At the HSE06 hybrid DFT level, a (110)-cut slab of BaSrIn (about 14 Å thick) shows a work function of 2.75 eV.
According to r2SCAN meta-GGA, the point defect Bi_Zr (site 1 of 2) in Hf₃Zr₄TaN₈ in No. 166 (1 in 8) has a substitution energy of 7.22 eV.